Task: estimate the r²SCAN molecular dynamics result for the recoil ejection of O from the surface of initially clean Ru(10-10) with 8.7 O atoms added per nm² (outermost O atom with 3 O-Ru bonds to the surface, 6.022 eV recoil along the outward surface normal, 0.92 nm² cell, 0 K, single trajectory).
Answer: restoring force on the oxygen atom at t = 6.59 fs 4.55 eV/Å, restoring force on the oxygen atom at t = 14.89 fs 2.71 eV/Å, restoring force on the oxygen atom at t = 25.74 fs 1.78 eV/Å, restoring force on the oxygen atom at t = 39.44 fs 0.95 eV/Å and restoring force on the oxygen atom at t = 61.82 fs 0.31 eV/Å

Q: What does r²SCAN molecular dynamics give for the recoil ejection of O from the surface of amorphous HfO2 with 6.7 OH per nm² (kick along the outward normal to the O atom, which has 3 O-Hf bonds to the surface and lies 3.17 Å below the highest atom, 1.19 nm² cell at 0 K, one trajectory after a recoil of 12.65 eV) (remark: a learned potential made the glass)?
A: The restoring force on the oxygen atom at t = 43.98 fs is 0.61 eV/Å, the restoring force on the oxygen atom at t = 52.97 fs is 0.48 eV/Å, the restoring force on the oxygen atom at t = 61.97 fs is 0.36 eV/Å, the restoring force on the oxygen atom at t = 72.47 fs is 0.25 eV/Å and the restoring force on the oxygen atom at t = 82.97 fs is 0.24 eV/Å.